Computed values

hydroxylated m-HfO2(-111) with terminal and bridging OH coverages of 2.3 and 2.3 nm⁻², surface Hf atom (bonded to 6 O, and to Cl of the adsorbate; 1.6 Å below the adsorbate-free surface's top heavy atom; one of 3 alike) beside reacted SiCl4 (split into Cl3Si (on Hf and O) and Cl (on Hf)), areal coverage of 0.76 per square nanometer
functional: r2SCAN ΔSCF on r2SCAN+rVV10 geometries
remark: its lab check passed, but had no case like this; other products may be lower; less sure for a transition metal in a compound
core-level Hf 4f7/2 binding-energy shift (relative to the substrate's own line): 0.33 eV
initial-state part of the Hf 4f7/2 shift (relative to the substrate's own line): 0.24 eV
final-state (screening) part of the Hf 4f7/2 shift (relative to the substrate's own line): 0.09 eV